Computed values

We ran r²SCAN on hexagonal LiBC (space group #194) and found that its shear modulus is 139.8 GPa and its Young's modulus is 324 GPa. We ran GGA-PBE on 1H-CaAlSi (space group P-6m2) and found that its energy of formation is -0.4 eV per atom. When orthorhombic ZrFeP (space group #62) is calculated with r²SCAN, the net moment is 0.3 μB per atom. We ran r²SCAN on orthorhombic LiMgIr (space group #62) and found that its net moment is 0.0 μB per atom. We ran vdW-DF-cx on tetragonal Ca<sub>2</sub>MgSnS<sub>4</sub> (space group #123) and found that its density is 3.33 g/cm³, its energy above competing phases is 68 meV/atom and its states at Fermi level is 0.01 per eV per atom. We ran r²SCAN on tetragonal CaSmAlO<sub>4</sub> (space group #107) (remark: 4f moments left out) and found that its net moment is 0.0 μB per atom. When orthorhombic TlCuZrS<sub>3</sub> (space group #63) is calculated with GGA-PBE, the theoretical band gap is 0.6 eV. We ran r²SCAN on Fe2Ir2H (space group I4/mmm) and found that its density is 14.78 g/cm³, its energy above competing phases is 73 meV/atom, its cohesive energy is 5.27 eV/atom and its states at Fermi level is 0.34 per eV per atom. When cubic RbKPdI<sub>6</sub> (space group #216) is calculated with HSEsol, the net moment is 0.0 μB per atom. When cubic Ba<sub>2</sub>LuNbO<sub>6</sub> (space group #225) is calculated with GGA-PBE, the net moment is 0.0 μB per atom. When tetragonal NaMn<sub>2</sub>AsTe (space group #99) is calculated with r²SCAN, the volume is 27 Å³ per atom. We ran r2SCAN+rVV10 on trigonal AgAsCl (space group #164) and found that its density is 5.09 g/cm³ and its cohesive energy is 2.86 eV/atom.